Computed values

La2Fe2GeSi in P4mm, tetragonal, neutral Fe interstitial (Fe_i), 24-site supercell / HSE06 / density of states within about 0.4 eV of the Fermi energy 0.536 states/eV per atom
C14 HfFe2 in P63/mmc / MACE-MPA-0 (machine-learned potential) / mean atomic volume 14 Å^3/atom
In8P4As3Sb in Cm, monoclinic, Cd substitutional on In (CdIn) (site 7 of 8), 1/16 substitution / LDA / calculated energy gap between occupied and unoccupied states 0.000 eV
Pt8CuAg in P4/m, tetragonal / PBEsol / density of states within about 0.4 eV of the Fermi energy 1.123 states/eV per atom / Voigt–Reuss–Hill shear modulus 66.73 GPa / Hill-averaged Young's modulus 184.1 GPa / highest zone-center phonon frequency of the computed cell 196.8 cm⁻¹ / formation energy referenced to the I4/m phases of Pt4Cu and Pt4Ag -0.272 meV/atom / ν_VRH 0.380
Li4Mg4BiAs3 in P-43m, cubic / PET-OMAD-S (machine-learned potential) / formation energy from the elements -0.6 eV per atom
Pt3Se4Te2 in Cm, monoclinic / rVV10 / density of states within about 0.2 eV of the Fermi energy 0.343 states/eV per atom
Co2AgAl in P3m1 / PBEsol / minimum optical phonon frequency ω_min at the Γ point (imaginary modes negative) 73.69 cm⁻¹
Al5P2Sb3 in Imm2 / PBEsol (remark: without LO-TO splitting) / highest Γ-point phonon frequency 410 cm⁻¹
Sr2Sn3O8 in C2/m, monoclinic / r2SCAN / mean atomic volume 15 Å^3/atom
BaCaZnSe3 in Cmcm, orthorhombic, Na substitutional on Ca (NaCa), 1/6 substitution / SOGGA (remark: doubtful: it includes the strain energy of another functional's geometry) / substitutional energy 3.1 eV
SrAl2S4 (strontium thioaluminate) in Cccm, orthorhombic, Zn substitutional on Al (ZnAl), 1/12 substitution / HSE06 / calculated largest spacing between adjacent energy levels near the Fermi level 4.581 eV / calculated energy gap between occupied and unoccupied states 0.000 eV
BaAgBiSe3 in P21/m, (010) surface, 4.3 Å film / r2SCAN / E_surf 0.4 J/m2
Cs2CeBr6 in P-3m1 / HSE06 / mean atomic volume 40 Å^3/atom
Y4AsTe3 in I4/mmm / r2SCAN / formation energy from the elements -1.6 eV per atom
ZrNi6Ge6 in P-31m, trigonal, neutral Zr antisite on the Ge site (ZrGe) (site 1 of 3), 39-atom supercell, referenced to the pure elements / r2SCAN / energy of formation 0.9 eV
Zr3Fe in P4/mmm, tetragonal, Co substitutional on Fe (CoFe), 1/8 substitution / MACE-MPA-0 (machine-learned potential) / substitutional energy -0.3 eV